DFT (r2SCAN) gives Va(Si) in low quartz (silica) (M_tot = 1 μ_B at q = -1, M_tot = 0 μ_B at q = -2, metastable state at q = -2) (remark: one charge is never the lowest (negative U); this method missed its lab check) a transition level above valence band (-1/-2) of 3.45 eV and a transition level below conduction band (-1/-2) of 3.15 eV.
DD-r2SCAN predicts that Hf(i) in baddeleyite-type hafnium oxide (M_tot = 1 μ_B at q = +1, M_tot = 0 μ_B at q = 0, metastable state at q = 0) has a transition level above valence band (+1/0) of 5.48 eV and a transition level below conduction band (+1/0) of 1.10 eV.
DD-RSH-CAM gives Nb(Ga) in beta-gallium oxide (4i lattice site, nearest-neighbour shell of 6 O atoms, mean separation 2.00 Å) (remark: a lower state may be missing; less sure for a partly filled d or f shell; the host's gap may be too wide) a transition level above valence band (+2/+1) of 3.93 eV, a transition level below conduction band (+2/+1) of 1.82 eV, a transition level above valence band (+1/0) of 5.38 eV and a transition level below conduction band (+1/0) of 0.36 eV.
dielectric-dependent range-separated hybrid r2SCAN predicts that Br on Se's site in free-standing monolayer 2H-MoSe2 (remark: such values missed their lab check) has a transition level above valence band (+1/0) of 1.45 eV, a transition level below conduction band (+1/0) of 0.98 eV, a transition level relative to the vacuum level (+1/0) of -4.53 eV, a transition level above valence band (0/-1) of 2.20 eV, a transition level below conduction band (0/-1) of 0.24 eV and a transition level relative to the vacuum level (0/-1) of -3.79 eV.
hybrid DFT (HSE06) predicts that Cr(i) in zinc-blende aluminum phosphide (remark: a lower state may be missing; less sure for a partly filled d or f shell; a charge may not be stable; this method missed its lab check) has a transition level above valence band (+2/+1) of 0.15 eV and a transition level below conduction band (+2/+1) of 2.13 eV.
DD-RSH-CAM predicts that Sn(P) in cubic In4AsP3 in #215 (alloy with ordered site occupancies) (remark: this method missed its lab check) has a transition level above valence band (+1/0) of 0.26 eV, a transition level below conduction band (+1/0) of 0.92 eV, a transition level above valence band (0/-1) of 0.54 eV and a transition level below conduction band (0/-1) of 0.64 eV.
r2SCAN with HSE06 band edges gives Sn on S's site in zinc-blende CdS in F-43m (remark: an unsure finite-size correction) a transition level above valence band (+4/+1) of 0.78 eV and a transition level below conduction band (+4/+1) of 1.33 eV.
hybrid DFT (HSE06) predicts that S(O) in rhombohedral yttrium oxyfluoride in #166 (remark: an unsure finite-size correction; the host's gap may be too narrow) has a transition level above valence band (+6/+2) of 1.45 eV and a transition level below conduction band (+6/+2) of 5.18 eV.